Computed values

compound & case & theory & remark & hafnium 4f7/2 core-electron binding energy shift (ΔCEBE) from the same level in the substrate [eV] \\
\hline
hydroxyl-covered monoclinic HfO2(001) with a bridging OH density of 7.6 × 10¹⁴ cm⁻² & surface Hf atom (bonded to 6 O, and to N of the adsorbate; 0.9 Å below the adsorbate-free surface's top heavy atom) beside the adsorbed product of the step O-H* + Ta(NtBu)(NEt2)3 → O-Ta(NtBu)(NEt2)2* + HNEt2, surface coverage 0.95 nm⁻² & HSE06 ΔSCF on r2SCAN+rVV10 geometries & its lab check passed, but had no case like this; the product may have lower forms; less sure for a transition metal in a compound & -0.04 \\